First-principles data

Ta2VW3 [P4/mmm, #123]
functional: r²SCAN
D(EF): 0.79 per eV per atom

Y2TeSe [P6_3/mmc, #194]
functional: r²SCAN+rVV10
D(EF): 0.27 per eV per atom

SrMgAu [P-62m, #189]
functional: r²SCAN
D(EF): 0.62 per eV per atom

Ni3Sn [P63/mmc]
functional: r²SCAN
D(EF): 0.51 per eV per atom

CuZn8 [I4/mmm]
functional: r²SCAN
D(EF): 0.29 per eV per atom

Mg2ZnGa2 [Amm2]
functional: r²SCAN
D(EF): 0.30 per eV per atom

Co3O5F [Pmn2_1, #31]
functional: r²SCAN+U
D(EF): 0.20 per eV per atom

MnCr2Te6 [C2/m, #12]
functional: r²SCAN+rVV10
D(EF): 0.34 per eV per atom